* OsTeSe [Pmn21]: r²SCAN50 computed band gap 3.40 eV